Computed values

NbMn3Pd12 (P4/mmm), (114) surface by r²SCAN → CH3 adsorption energy (r2SCAN) 0.78 eV
Bi2MnY6 (0001) (P-62m), slab: large by r²SCAN → CH3 adsorption energy (r2SCAN) -0.35 eV
YCoNi (Imma), (011) surface by r²SCAN → CH3 adsorption energy (r2SCAN) -0.22 eV